Relaxed structures from a DFT study of interstitial Li at the threading edge (a-type) dislocation in GaN (P63mc)

They can include metastable forms and reference structures, such as a clean host or a free molecule. Learned potentials proposed many of the starting structures, and made any amorphous part.

The defect in the dipole's cell (Ga340LiN340, charge -2, net moment 1 μB), relaxed in r2SCAN:
681
Lattice="27.1075 0 -0.0001 1.6682 27.6389 -0.0003 0 0 10.3674" pbc="T T T"
Ga 19.443 0.149 0.002
Ga 16.058 0.315 0.007
Ga 12.655 0.534 0.005
Ga 9.268 0.701 0.002
Ga 17.82 2.932 0
Ga 14.465 3.091 0.002
Ga 11.056 3.307 0.001
Ga 7.596 3.466 0
Ga 18.042 8.443 0.002
Ga 21.161 8.384 -0.001
Ga 14.96 8.578 0.003
Ga 11.949 8.782 0
Ga 19.647 11.201 0.002
Ga 16.617 11.336 0.005
Ga 13.624 11.529 0.002
Ga 18.187 14.096 0.006
Ga 15.199 14.29 0.005
Ga 12.219 14.506 0.003
Ga 19.751 16.841 0
Ga 16.775 17.05 0.012
Ga 13.775 17.242 0.009
Ga 10.727 17.369 0.003
Ga 18.431 19.79 0.014
Ga 15.408 19.975 0.015
Ga 12.323 20.106 0.008
Ga 9.202 20.166 -0.001
Ga 17.304 22.637 0.005
Ga 14.064 22.8 0.007
Ga 10.837 22.894 0.001
Ga 19.314 25.152 0.008
Ga 15.9 25.409 0.009
Ga 12.553 25.573 0.003
Ga 21.33 19.644 0.062
Ga 20.623 22.264 0.085
N 24.15 19.459 1.812
N 25.173 22.573 1.83
N 21.16 8.386 1.949
N 24.292 8.41 1.944
N 27.405 8.525 1.941
N 3.339 8.739 1.935
N 11.937 8.804 1.939
N 6.166 9.146 1.891
N 9.122 9.191 1.888
N 19.648 11.207 1.944
N 22.707 11.174 1.936
N 25.76 11.258 1.931
N 16.62 11.351 1.948
N 1.661 11.456 1.929
N 13.629 11.55 1.944
N 4.593 11.772 1.919
N 10.696 11.825 1.925
N 7.639 11.919 1.917
N 21.186 13.956 1.931
N 24.215 13.983 1.916
N 18.191 14.108 1.945
N 27.215 14.172 1.916
N 15.208 14.31 1.948
N 3.068 14.455 1.922
N 12.232 14.526 1.94
N 6.106 14.621 1.926
N 9.186 14.642 1.933
N 22.694 16.677 1.892
N 19.744 16.843 1.932
N 25.696 16.857 1.892
N 1.537 17.166 1.909
N 4.57 17.34 1.924
N 13.779 17.26 1.949
N 7.648 17.41 1.935
N 10.732 17.381 1.943
N 18.416 19.808 1.949
N 27.05 19.882 1.878
N 2.982 20.052 1.914
N 6.081 20.149 1.933
N 9.205 20.17 1.944
N 28.3 22.695 1.909
N 4.399 22.833 1.932
N 7.618 22.902 1.946
N 26.312 25.263 1.942
N 2.593 25.428 1.94
N 19.441 0.134 1.972
N 22.79 0.149 1.96
N 16.048 0.299 1.972
N 26.219 0.336 1.952
N 2.516 0.515 1.955
N 12.649 0.509 1.97
N 5.909 0.682 1.965
N 9.265 0.685 1.971
N 17.817 2.917 1.966
N 21.122 2.867 1.961
N 24.442 2.913 1.958
N 0.718 3.065 1.957
N 14.46 3.071 1.968
N 4.135 3.258 1.964
N 11.052 3.279 1.971
N 7.596 3.459 1.981
N 19.516 5.627 1.959
N 22.763 5.615 1.956
N 16.258 5.715 1.963
N 26.037 5.684 1.955
N 2.26 5.842 1.959
N 12.947 5.883 1.967
N 5.68 6.11 1.973
N 9.532 6.16 1.974
N 18.038 8.449 1.952
N 14.951 8.592 1.951
N 16.776 17.07 1.952
N 21.34 19.623 2.025
N 15.397 19.99 1.956
N 12.319 20.114 1.951
N 17.278 22.637 1.959
N 14.051 22.797 1.961
N 10.834 22.89 1.955
N 22.782 24.966 1.97
N 19.287 25.161 1.976
N 15.885 25.39 1.971
N 5.936 25.573 1.95
N 9.243 25.623 1.959
N 12.546 25.559 1.965
N 20.603 22.374 2.079
Ga 22.76 18.48 2.543
Ga 25.661 18.704 2.52
Li 24.117 21.193 2.462
Ga 26.724 21.71 2.519
Ga 24.646 24.233 2.549
Ga 28.042 24.502 2.55
Ga 19.463 1.986 2.593
Ga 22.784 1.996 2.586
Ga 16.108 2.137 2.597
Ga 26.164 2.158 2.587
Ga 2.461 2.344 2.59
Ga 12.716 2.345 2.599
Ga 5.893 2.533 2.596
Ga 9.296 2.54 2.599
Ga 21.136 4.708 2.591
Ga 17.869 4.76 2.594
Ga 24.412 4.753 2.588
Ga 0.629 4.893 2.589
Ga 14.563 4.906 2.595
Ga 4.021 5.086 2.596
Ga 11.177 5.114 2.599
Ga 7.586 5.318 2.635
Ga 19.58 7.469 2.595
Ga 22.734 7.457 2.591
Ga 25.886 7.523 2.589
Ga 16.445 7.555 2.597
Ga 1.902 7.662 2.591
Ga 13.352 7.705 2.597
Ga 4.934 7.87 2.593
Ga 10.348 7.913 2.595
Ga 21.17 10.225 2.592
Ga 24.257 10.249 2.587
Ga 18.095 10.29 2.597
Ga 15.06 10.438 2.597
Ga 27.323 10.366 2.585
Ga 3.229 10.577 2.584
Ga 12.066 10.643 2.592
Ga 6.149 10.94 2.587
Ga 9.148 10.974 2.588
Ga 19.654 13.04 2.595
Ga 22.71 13.006 2.583
Ga 25.762 13.093 2.575
Ga 16.644 13.195 2.598
Ga 1.662 13.296 2.576
Ga 13.656 13.395 2.595
Ga 4.624 13.586 2.583
Ga 10.681 13.634 2.594
Ga 7.649 13.717 2.588
Ga 21.19 15.776 2.59
Ga 24.237 15.809 2.557
Ga 18.204 15.947 2.6
Ga 27.237 16.009 2.562
Ga 15.225 16.156 2.6
Ga 3.09 16.287 2.572
Ga 6.12 16.44 2.584
Ga 12.226 16.354 2.597
Ga 9.183 16.461 2.592
Ga 19.808 18.661 2.608
Ga 16.856 18.914 2.607
Ga 1.492 19.01 2.551
Ga 13.828 19.096 2.601
Ga 4.545 19.17 2.574
Ga 7.644 19.238 2.585
Ga 10.749 19.211 2.594
Ga 18.799 21.608 2.614
Ga 15.618 21.815 2.6
Ga 2.815 21.878 2.558
Ga 12.419 21.945 2.594
Ga 6.018 21.98 2.576
Ga 9.22 22.002 2.587
Ga 20.958 24.199 2.618
Ga 17.524 24.445 2.607
Ga 14.177 24.625 2.597
Ga 4.291 24.659 2.571
Ga 7.597 24.736 2.583
Ga 10.879 24.724 2.591
Ga 22.788 26.844 2.585
Ga 19.376 26.996 2.597
Ga 26.215 27.061 2.58
Ga 2.515 27.248 2.578
Ga 15.972 27.219 2.599
Ga 5.907 27.409 2.584
Ga 12.593 27.399 2.595
Ga 9.254 27.466 2.591
Ga 7.655 8.435 2.717
Ga 21.7 21.165 3.286
N 23.526 21.31 4.271
N 26.165 2.189 4.548
N 21.137 4.723 4.55
N 24.413 4.771 4.547
N 0.625 4.916 4.547
N 16.453 7.548 4.543
N 19.582 7.466 4.543
N 22.733 7.456 4.539
N 25.882 7.521 4.535
N 1.887 7.655 4.53
N 13.373 7.69 4.537
N 4.904 7.848 4.522
N 10.386 7.886 4.523
N 7.661 8.146 4.512
N 21.168 10.21 4.535
N 24.262 10.235 4.529
N 18.088 10.271 4.539
N 27.331 10.349 4.525
N 15.052 10.413 4.539
N 3.241 10.558 4.523
N 12.058 10.621 4.532
N 6.167 10.895 4.505
N 9.136 10.933 4.505
N 19.641 13.013 4.533
N 22.711 12.982 4.521
N 25.774 13.072 4.514
N 16.622 13.161 4.538
N 1.678 13.277 4.517
N 13.636 13.366 4.538
N 4.643 13.559 4.515
N 10.666 13.609 4.525
N 7.651 13.694 4.516
N 21.169 15.741 4.52
N 24.232 15.785 4.491
N 18.169 15.899 4.536
N 27.238 15.997 4.501
N 15.199 16.124 4.542
N 3.104 16.264 4.511
N 12.208 16.33 4.537
N 6.127 16.423 4.521
N 9.176 16.443 4.529
N 22.647 18.452 4.465
N 19.716 18.592 4.523
N 25.626 18.698 4.46
N 16.81 18.878 4.546
N 1.488 18.986 4.495
N 13.804 19.076 4.545
N 4.545 19.158 4.518
N 7.64 19.229 4.531
N 10.738 19.198 4.539
N 26.678 21.692 4.49
N 2.798 21.88 4.517
N 6.013 21.983 4.532
N 9.214 22.004 4.543
N 24.601 24.324 4.522
N 28.04 24.531 4.52
N 4.292 24.68 4.535
N 7.597 24.752 4.545
N 26.211 27.091 4.547
N 2.518 27.283 4.542
N 5.911 27.437 4.55
N 19.459 2.016 4.558
N 22.788 2.024 4.552
N 16.105 2.166 4.56
N 2.463 2.379 4.553
N 12.713 2.379 4.563
N 5.895 2.559 4.565
N 9.294 2.563 4.569
N 17.869 4.777 4.553
N 14.568 4.925 4.555
N 4.019 5.115 4.558
N 11.181 5.139 4.563
N 7.592 5.329 4.593
N 18.708 21.594 4.557
N 15.583 21.814 4.558
N 12.404 21.945 4.551
N 20.966 24.189 4.581
N 17.517 24.474 4.573
N 14.17 24.647 4.561
N 10.876 24.74 4.553
N 22.776 26.887 4.561
N 19.373 27.025 4.566
N 15.966 27.256 4.563
N 12.588 27.426 4.561
N 9.253 27.489 4.557
Ga 24.023 19.626 5.033
Ga 24.849 22.442 5.019
Ga 25.659 16.899 5.134
Ga 26.98 19.868 5.118
Ga 28.209 22.688 5.133
Ga 19.438 0.151 5.182
Ga 22.789 0.16 5.175
Ga 16.055 0.319 5.191
Ga 26.203 0.347 5.174
Ga 2.508 0.539 5.176
Ga 12.653 0.536 5.19
Ga 5.905 0.699 5.181
Ga 9.266 0.702 5.185
Ga 17.818 2.933 5.184
Ga 21.125 2.877 5.18
Ga 24.441 2.93 5.176
Ga 0.71 3.087 5.178
Ga 14.464 3.093 5.185
Ga 4.131 3.287 5.179
Ga 11.055 3.308 5.184
Ga 7.596 3.467 5.184
Ga 19.52 5.632 5.182
Ga 22.763 5.622 5.179
Ga 16.265 5.721 5.182
Ga 26.031 5.695 5.175
Ga 2.25 5.854 5.172
Ga 12.956 5.89 5.176
Ga 5.679 6.133 5.17
Ga 9.529 6.189 5.17
Ga 18.042 8.441 5.186
Ga 21.161 8.383 5.183
Ga 24.29 8.408 5.179
Ga 27.399 8.519 5.178
Ga 14.958 8.576 5.187
Ga 3.329 8.723 5.179
Ga 11.949 8.782 5.184
Ga 6.199 9.092 5.162
Ga 9.096 9.136 5.16
Ga 19.646 11.197 5.187
Ga 22.709 11.169 5.179
Ga 16.614 11.331 5.188
Ga 25.764 11.254 5.174
Ga 1.666 11.447 5.172
Ga 13.623 11.528 5.186
Ga 4.611 11.748 5.172
Ga 10.68 11.798 5.179
Ga 7.64 11.897 5.174
Ga 21.186 13.949 5.182
Ga 24.219 13.989 5.166
Ga 18.178 14.084 5.19
Ga 27.215 14.178 5.163
Ga 15.196 14.287 5.189
Ga 3.079 14.441 5.167
Ga 12.217 14.505 5.186
Ga 6.11 14.609 5.175
Ga 9.179 14.629 5.181
Ga 22.691 16.704 5.169
Ga 19.725 16.811 5.204
Ga 16.766 17.044 5.194
Ga 1.527 17.158 5.153
Ga 13.769 17.241 5.192
Ga 4.564 17.331 5.169
Ga 7.643 17.402 5.179
Ga 10.724 17.369 5.187
Ga 21.238 19.525 5.245
Ga 18.393 19.778 5.21
Ga 2.946 20.045 5.156
Ga 15.389 19.977 5.199
Ga 6.065 20.146 5.173
Ga 12.314 20.107 5.192
Ga 9.197 20.167 5.183
Ga 17.257 22.638 5.219
Ga 4.366 22.837 5.163
Ga 14.045 22.803 5.194
Ga 7.605 22.908 5.176
Ga 10.829 22.896 5.186
Ga 22.765 24.983 5.179
Ga 19.309 25.163 5.217
Ga 26.265 25.233 5.154
Ga 2.568 25.44 5.162
Ga 15.894 25.413 5.195
Ga 5.926 25.588 5.173
Ga 9.24 25.638 5.181
Ga 12.548 25.576 5.188
Ga 20.491 22.28 5.256
N 24.096 19.558 6.985
N 24.957 22.468 7.02
N 22.786 0.139 7.145
N 26.208 0.318 7.137
N 2.512 0.511 7.139
N 5.907 0.681 7.149
N 21.124 2.866 7.145
N 24.441 2.909 7.142
N 0.714 3.059 7.141
N 4.133 3.256 7.148
N 19.517 5.627 7.143
N 22.764 5.615 7.139
N 16.258 5.716 7.147
N 26.036 5.683 7.139
N 2.258 5.84 7.143
N 18.038 8.449 7.136
N 21.16 8.386 7.133
N 24.292 8.41 7.128
N 27.404 8.526 7.125
N 14.95 8.592 7.135
N 3.337 8.74 7.119
N 11.936 8.804 7.123
N 6.165 9.146 7.074
N 9.121 9.191 7.071
N 19.648 11.207 7.128
N 22.707 11.175 7.12
N 16.619 11.348 7.132
N 25.759 11.26 7.114
N 1.658 11.461 7.113
N 13.627 11.549 7.128
N 4.591 11.773 7.103
N 10.695 11.824 7.109
N 7.638 11.92 7.101
N 21.187 13.958 7.114
N 24.215 13.987 7.1
N 18.185 14.101 7.13
N 27.206 14.186 7.1
N 15.205 14.308 7.132
N 3.064 14.458 7.105
N 12.23 14.525 7.124
N 6.103 14.622 7.11
N 9.184 14.642 7.117
N 22.704 16.692 7.089
N 19.726 16.833 7.133
N 25.668 16.887 7.067
N 16.767 17.067 7.135
N 1.527 17.171 7.092
N 4.563 17.342 7.108
N 13.774 17.259 7.133
N 7.644 17.41 7.119
N 10.728 17.381 7.127
N 21.29 19.562 7.092
N 18.395 19.811 7.144
N 27.021 19.876 7.057
N 15.385 19.988 7.14
N 2.965 20.052 7.097
N 6.073 20.149 7.117
N 12.313 20.114 7.136
N 9.199 20.17 7.128
N 20.458 22.442 7.111
N 28.247 22.69 7.087
N 4.38 22.83 7.116
N 14.044 22.796 7.148
N 7.61 22.901 7.13
N 10.829 22.889 7.14
N 26.283 25.211 7.119
N 2.582 25.419 7.123
N 5.932 25.57 7.134
N 9.24 25.623 7.143
N 12.544 25.56 7.15
N 19.438 0.14 7.153
N 16.042 0.311 7.156
N 12.648 0.511 7.154
N 9.264 0.685 7.154
N 17.817 2.919 7.15
N 14.457 3.075 7.151
N 11.051 3.279 7.155
N 7.595 3.459 7.165
N 12.945 5.884 7.15
N 5.679 6.109 7.156
N 9.531 6.16 7.158
N 17.266 22.626 7.168
N 22.769 24.962 7.157
N 19.273 25.192 7.178
N 15.881 25.393 7.155
Ga 24.232 15.812 7.749
Ga 27.219 16.026 7.742
Ga 22.664 18.512 7.723
Ga 25.634 18.714 7.697
Ga 1.477 19.01 7.737
Ga 26.698 21.688 7.695
Ga 2.791 21.876 7.74
Ga 24.605 24.253 7.733
Ga 28.036 24.497 7.744
Ga 19.464 1.989 7.776
Ga 22.784 1.989 7.77
Ga 16.105 2.142 7.781
Ga 26.159 2.147 7.77
Ga 2.459 2.341 7.774
Ga 12.715 2.346 7.783
Ga 5.891 2.532 7.78
Ga 9.296 2.539 7.783
Ga 21.137 4.708 7.775
Ga 24.412 4.75 7.772
Ga 17.869 4.761 7.777
Ga 0.627 4.889 7.772
Ga 14.562 4.908 7.779
Ga 4.02 5.085 7.779
Ga 11.177 5.114 7.783
Ga 7.585 5.317 7.819
Ga 19.581 7.469 7.778
Ga 22.734 7.457 7.775
Ga 25.886 7.522 7.773
Ga 16.445 7.556 7.781
Ga 1.901 7.662 7.774
Ga 13.351 7.705 7.781
Ga 4.933 7.871 7.777
Ga 10.347 7.914 7.779
Ga 21.171 10.226 7.776
Ga 24.257 10.25 7.771
Ga 18.095 10.291 7.781
Ga 15.059 10.437 7.782
Ga 27.322 10.367 7.769
Ga 3.227 10.58 7.768
Ga 12.065 10.643 7.776
Ga 6.147 10.941 7.771
Ga 9.146 10.975 7.772
Ga 19.655 13.043 7.778
Ga 22.71 13.008 7.767
Ga 25.76 13.095 7.759
Ga 16.641 13.192 7.782
Ga 1.655 13.304 7.759
Ga 13.654 13.394 7.779
Ga 4.62 13.588 7.767
Ga 10.68 13.634 7.777
Ga 7.646 13.718 7.772
Ga 21.187 15.783 7.768
Ga 18.194 15.942 7.786
Ga 15.22 16.155 7.783
Ga 3.082 16.29 7.756
Ga 6.115 16.442 7.767
Ga 12.223 16.353 7.781
Ga 9.179 16.461 7.775
Ga 19.819 18.69 7.788
Ga 16.851 18.915 7.788
Ga 13.822 19.095 7.784
Ga 4.535 19.173 7.757
Ga 7.638 19.239 7.769
Ga 10.744 19.21 7.778
Ga 23.752 21.212 7.812
Ga 18.885 21.612 7.776
Ga 15.621 21.813 7.784
Ga 12.416 21.945 7.778
Ga 6.008 21.979 7.759
Ga 9.216 22.002 7.771
Ga 20.94 24.116 7.783
Ga 17.529 24.439 7.779
Ga 14.177 24.624 7.779
Ga 4.286 24.656 7.755
Ga 7.594 24.735 7.767
Ga 10.878 24.724 7.774
Ga 22.772 26.84 7.769
Ga 19.372 27.008 7.783
Ga 26.203 27.035 7.76
Ga 2.512 27.242 7.762
Ga 15.973 27.219 7.782
Ga 5.905 27.407 7.768
Ga 12.592 27.399 7.779
Ga 9.253 27.466 7.774
Ga 7.654 8.436 7.901
N 25.66 18.683 9.618
N 26.718 21.685 9.645
N 19.46 2.014 9.743
N 22.788 2.022 9.736
N 16.107 2.163 9.745
N 26.165 2.189 9.73
N 2.463 2.38 9.736
N 12.714 2.377 9.747
N 5.896 2.559 9.749
N 21.137 4.723 9.733
N 17.87 4.776 9.737
N 24.412 4.771 9.73
N 0.625 4.916 9.73
N 14.569 4.925 9.739
N 4.019 5.115 9.741
N 11.182 5.139 9.747
N 16.454 7.549 9.726
N 19.582 7.467 9.726
N 22.733 7.456 9.723
N 25.881 7.521 9.718
N 1.887 7.655 9.713
N 13.374 7.691 9.721
N 4.905 7.847 9.706
N 10.387 7.886 9.707
N 7.662 8.146 9.695
N 21.169 10.212 9.719
N 24.261 10.236 9.713
N 18.09 10.274 9.723
N 27.331 10.349 9.709
N 15.055 10.416 9.724
N 3.242 10.558 9.706
N 12.059 10.621 9.716
N 6.167 10.895 9.688
N 9.136 10.933 9.689
N 19.645 13.019 9.717
N 22.713 12.986 9.705
N 25.773 13.074 9.698
N 16.629 13.169 9.724
N 1.68 13.275 9.699
N 13.639 13.368 9.722
N 4.644 13.559 9.698
N 10.668 13.609 9.709
N 7.652 13.694 9.7
N 21.181 15.75 9.698
N 24.238 15.794 9.68
N 18.187 15.92 9.724
N 27.245 15.992 9.679
N 15.208 16.128 9.727
N 3.108 16.262 9.694
N 12.213 16.331 9.721
N 6.129 16.422 9.704
N 9.179 16.444 9.712
N 22.66 18.494 9.654
N 19.805 18.656 9.736
N 16.842 18.885 9.732
N 1.501 18.983 9.678
N 13.819 19.077 9.731
N 4.551 19.158 9.701
N 7.645 19.229 9.714
N 10.744 19.199 9.724
N 23.623 21.304 9.655
N 15.617 21.81 9.746
N 2.809 21.88 9.696
N 12.418 21.945 9.736
N 6.018 21.983 9.715
N 9.22 22.004 9.726
N 24.613 24.322 9.694
N 28.044 24.53 9.708
N 14.177 24.644 9.745
N 4.294 24.681 9.718
N 10.879 24.739 9.737
N 7.599 24.752 9.729
N 22.775 26.879 9.745
N 26.213 27.09 9.722
N 2.519 27.284 9.725
N 15.97 27.253 9.747
N 5.912 27.437 9.733
N 12.59 27.424 9.745
N 9.255 27.488 9.74
N 9.295 2.563 9.753
N 7.592 5.329 9.777
N 18.827 21.609 9.76
N 20.983 24.13 9.783
N 17.526 24.473 9.751
N 19.381 27.02 9.754
Ga 6.2 9.092 10.345
Ga 9.097 9.136 10.343
Ga 27.219 14.175 10.346
Ga 22.696 16.725 10.341
Ga 25.675 16.894 10.33
Ga 1.532 17.155 10.337
Ga 24.09 19.562 10.325
Ga 26.998 19.866 10.308
Ga 2.955 20.045 10.34
Ga 24.97 22.474 10.33
Ga 28.229 22.687 10.327
Ga 4.374 22.838 10.346
Ga 2.572 25.442 10.349
Ga 22.791 0.158 10.356
Ga 26.204 0.348 10.357
Ga 2.509 0.54 10.36
Ga 5.907 0.699 10.364
Ga 21.125 2.877 10.364
Ga 24.442 2.929 10.36
Ga 0.711 3.088 10.361
Ga 4.131 3.288 10.363
Ga 19.52 5.632 10.365
Ga 22.763 5.623 10.362
Ga 16.266 5.722 10.365
Ga 26.031 5.695 10.359
Ga 2.25 5.854 10.356
Ga 12.957 5.89 10.36
Ga 5.68 6.133 10.354
Ga 9.53 6.189 10.354
Ga 24.29 8.409 10.362
Ga 27.399 8.519 10.361
Ga 3.33 8.723 10.362
Ga 22.71 11.172 10.363
Ga 25.764 11.255 10.358
Ga 1.667 11.446 10.355
Ga 4.612 11.748 10.355
Ga 10.68 11.798 10.363
Ga 7.641 11.897 10.357
Ga 21.19 13.958 10.365
Ga 24.219 13.993 10.351
Ga 3.08 14.44 10.351
Ga 6.111 14.609 10.358
Ga 9.18 14.629 10.365
Ga 4.567 17.331 10.352
Ga 7.645 17.402 10.362
Ga 6.07 20.146 10.356
Ga 7.61 22.908 10.36
Ga 22.787 24.973 10.361
Ga 26.271 25.24 10.352
Ga 5.928 25.589 10.357
Ga 9.243 25.637 10.365
